Calculated properties

## NdCrOSe₂ (#12)
r2SCAN results
average volume per atom: 19 Å³ per atom

## BaCa₂Se₃ (#164), 300 K
r2SCAN+rVV10 results
force from third-order IFCs as % of that from second-order IFCs at classical thermal displacements: 19
percentage contribution of four-phonon processes to the scattering of heat-carrying phonons: 10
percentage of κ_lat carried by phonon coherences: 2

## InAsO₃ (#160), 600 K
r2SCAN results
force from third-order IFCs as % of that from second-order IFCs at classical thermal displacements: 21
percentage contribution of four-phonon processes to the scattering of heat-carrying phonons: 23
percentage of κ_lat carried by phonon coherences: 8

## LaCuAl₃ (#107)
r2SCAN results
Drude plasma energy: 4.3 eV
root-mean-square Fermi velocity: 0.71 ×10⁶ m/s
Allen–Dynes logarithmically averaged phonon energy: 19 meV
ħω̄_2: 24 meV
λ⟨ω²⟩: 130 meV²
phonon energy at 50% of the integrated e-ph coupling strength λ: 17 meV

## LaV₃O₉ (#20)
r2SCAN results
static εr: 10

## HfVO₄F (#12), hole-type charge carriers
HSE06 + SOC results
remark: The holes are so heavy that they may hop rather than move in bands, which the calculation assumes
thermoelectric power at 900 K and a carrier density of 1e+18 cm⁻³: 817 uV/K
thermoelectric power at 900 K and a carrier density of 1e+19 cm⁻³: 619 uV/K
thermoelectric power at 900 K and a carrier density of 1e+20 cm⁻³: 420 uV/K
thermoelectric power at 900 K and a carrier density of 1e+21 cm⁻³: 217 uV/K

## fischesserite (Ag₃AuSe₂)
r2SCAN results
mh* (Fröhlich model): 0.88 m₀
electron Fröhlich mass: 0.17 m₀

## V₂Te₉ (#15)
r2SCAN+rVV10 results
mean phonon frequency ⟨ω⟩ for V atoms: 226 1/cm
mean phonon frequency ⟨ω⟩ for Te atoms: 97 1/cm